DFT results

## dysprosium oxide in Ia3̄, F-on-O substitution
HSE06 results
d_min(F–Dy), q = +1: 2.34 Å
F displacement from the ideal lattice site, charge state +1: 0.05 Å
d_min(F–Dy), q = 0: 2.33 Å
F displacement from the ideal lattice site, charge state 0: 0.07 Å

## amorphous SiO₂ surface bearing 1.4 free OH groups per square nanometer, etch step (*O)3Si(OH) + HF(g) → (*O)2SiF(OH) + *OH (HF breaking the Si-O back bond), scission of the 1.66 Å bond at the Si with starting Si-O bonds of 1.62, 1.63, 1.65 and 1.66 Å, in-plane cell area 1.45 nm²
RPBE//r2SCAN+rVV10 results
remark: r2SCAN+rVV10 missed its lab check on barriers; one patch of a glass that a learned potential made; one site of one small amorphous model; the surface is metastable, as it has a lower form
ΔE‡ relative to the adsorbed reactants: 0.92 eV
ETS (relative to separated reactants): 0.81 eV
reverse barrier: 2.18 eV